zinc-blende GeSi (space group F$\bar{4}$3m, No. 216), chromium interstitial, ordered model, charge +1, 5 unpaired electrons by PBEsol → on-site force constant of Cr (in any direction) 4.6 eV/Å²